DFT results

An isolated sheet of AgP$_2$VS$_6$ was studied in LDA (remark: not the ground state), where its work function equals 5.65 eV.
the (001) TaNb$_3$O$_8$ surface [Immm, #71] (7.0 Å film) was studied in PBEsol, where its work function equals 4.55 eV.